Computed values

Task: estimate the r2SCAN+rVV10 result for InSb2S3 (P-3m1, #164).
Answer: transmittance of daylight through a film 10 nm thick 29 %, plasmonic quality −ε1/ε2 at 1550 nm 0.00, reflectance at 1550 nm 34 % and contrast of the reflectance between polarisations at 1550 nm 2 points

Task: estimate the perturbation theory (r2SCAN) result for SrV2O6 (Pnma, #62).
Answer: electronic permittivity, as AMSET was given it 4.3

Q: What does a fit to the RPA's screening (on r2SCAN's bands) give for hexagonal BaTiO3 (P63/mmc, #194)?
A: The inverse range of the screening is 1.42 Å⁻¹.

Task: estimate the r²SCAN result for Sc3SnN (Pm-3m).
Answer: formation energy -1.3 eV/atom

Q: What does r2SCAN+rVV10 give for MgGeAs2 (I-42d)?
A: The lowest optical vibration at Γ is 74 cm⁻¹, the highest vibration at Γ, with the longitudinal shift is 326 cm⁻¹ and the mean frequency of the polar vibrations is 272 cm⁻¹.

Q: What does the Boltzmann equation for a metal (r2SCAN, scaled by Ziman's formula, with PBEsol's spin-orbit correction) give for CaLaSn2 (Amm2, #38)?
A: The phonon-limited resistivity at 77 K by Ziman's formula in r2SCAN, with any correction for spin-orbit coupling is 17.52 μΩ cm.

Task: estimate the HSE06 result for RbAlSiO4 (Pna21, #33).
Answer: calculated band gap 6.4 eV

Task: estimate the Meep, on r2SCAN result for Pr2CuBi4 (P-4m2, #115).
Answer: contrast of the mask's dense lines 93.2 % and mask's difference in best focus between two pitches 10.1 nm

Task: estimate the r2SCAN0 result for cubic spinel ZnIn2O4.
Answer: formation energy -1.8 eV/atom

Task: estimate the r²SCAN result for η-Mn3N2(110) surface.
Answer: surface energy 1.0 J/m2

Task: estimate the HSEsol result for Cs2SnP2 (Ibam, #72).
Answer: calculated least direct gap 2.39 eV, calculated band gap with spin-orbit coupling 2.07 eV, density 4.10 g/cm³ and energy above competing phases -1 meV/atom

Q: What does r²SCAN give for Sc3RuC4(001) surface (Immm, #71)?
A: The work function is 2.2 eV.

Task: estimate the HSE06 result for CuCd2InS4 (I-42m, #121).
Answer: lattice thermal conductivity in its best direction at 300 K by the Boltzmann equation in HSE06 8.41 W/(m K) and rise in the lattice thermal conductivity in HSE06 at 300 K with one isotope of each element 0.96 %

Q: What does r²SCAN give for Ti2CdN (P63/mmc, #194)?
A: The net magnetic moment is 0.0 μB/atom.

Task: estimate the r²SCAN result for Zr3Al2O (P4132, #213) (remark: without scattering by electrons; metallic, and in good metals electrons carry most of the heat; the lattice part leaves out scattering by electrons, so may be too high).
Answer: lattice thermal conductivity along a at 300 K by the Boltzmann equation in r2SCAN 9.90 W/(m K), lattice thermal conductivity along b at 300 K by the Boltzmann equation in r2SCAN 9.90 W/(m K), lattice thermal conductivity along c at 300 K by the Boltzmann equation in r2SCAN 9.90 W/(m K), mean lattice thermal conductivity with one isotope of each element at 300 K by the Boltzmann equation in r2SCAN 10.23 W/(m K) and lattice thermal conductivity in its best direction at 300 K by the Boltzmann equation in r2SCAN 9.90 W/(m K)

Task: estimate the DD-RSH-CAM with spin-orbit coupling result for MgSn2O5 (Cmcm).
Answer: calculated excess of the least direct gap over the band gap by DD-RSH-CAM 0.18 eV

Task: estimate the HSE06 result for Ag2CdSnSe3S (Pc).
Answer: calculated least direct gap 1.16 eV

Experiment gives Ca2ZnSi2O7 (P-421m) a density of 3.357 g/cm³ (melilite, 298 K, X-ray density).
Task: estimate the r²SCAN result for melilite-type Ca2ZnSi2O7.
Answer: density 3.42 g/cm³, energy above competing phases 8 meV/atom and cohesive energy 5.88 eV/atom

Task: estimate the harmonic phonons (r2SCAN+U+rVV10, with PBEsol+U's Born charges) result for LuWO4 (P2/c, #13).
Answer: lowest optical phonon at Γ (negative if imaginary) by r2SCAN+U 108 cm⁻¹, highest phonon at Γ without the LO shift by r2SCAN+U 828 cm⁻¹, lowest phonon among the waves that double the cell (negative if imaginary) by r2SCAN+U 61 cm⁻¹, most imaginary phonon (negative, or 0 if there is none) by r2SCAN+U 0 cm⁻¹, top of the phonon spectrum by r2SCAN+U 846 cm⁻¹ and mean phonon frequency by r2SCAN+U 362 cm⁻¹

Q: What does r²SCAN give for Zr5C4 (P-1)?
A: The formation energy is -1.0 eV/atom.

Task: estimate the r²SCAN result for Pt2InGa (P21/m, #11).
Answer: ratio of the second-greatest to the greatest of the three principal plasma energies 0.92, share of sunlight that a flat surface absorbs 38 %, transmittance of daylight through a film 10 nm thick 30 %, plasmonic quality −ε1/ε2 at 633 nm 0.18, reflectance at 633 nm 54 % and contrast of the reflectance between polarisations at 633 nm 33 points

Q: What does r²SCAN give for CoRu3 (P63/mmc)?
A: The density is 11.77 g/cm³, the energy above competing phases is 128 meV/atom, the cohesive energy is 5.78 eV/atom and the states at Fermi level is 0.99 per eV per atom.

Task: estimate the r2SCAN+rVV10 result for chalcopyrite-type CuPN2.
Answer: bulk modulus 227 GPa

Task: estimate the r²SCAN result for NiAs2O6 (P-31m, #162).
Answer: shear modulus 97 GPa and Young's modulus 246 GPa

Q: What does r²SCAN give for Zn3BeS4 (R3m, #160)?
A: The density is 3.78 g/cm³, the energy above competing phases is 37 meV/atom and the cohesive energy is 3.51 eV/atom.

Q: What does r2SCAN+rVV10, from the optical spectrum give for ZrTi2Bi (Cmcm, #63)?
A: The plasma energy of the free electrons is 2.99 eV.

Task: estimate the r²SCAN result for Y2CH (R-3m).
Answer: volume 16 Å³/atom

Q: What does r²SCAN give for TmVO4 (I41/amd, #141)?
A: The bulk modulus is 153 GPa.

Task: estimate the r²SCAN result for CuAl2-type FeSn2.
Answer: density 8.42 g/cm³, energy above competing phases 127 meV/atom, cohesive energy 3.57 eV/atom and states at Fermi level 0.19 per eV per atom

Task: estimate the r2SCAN, from the Fermi surface result for DyNi2Ga (Pnma, #62).
Answer: mean plasma frequency 2.95 eV

Task: estimate the HSE06 result for ZnAlPS (R3m, #160).
Answer: formation energy -0.9 eV/atom

Task: estimate the HSE06 result for Bi5Nb3O15 (Pnc2, #30).
Answer: calculated least direct gap 2.56 eV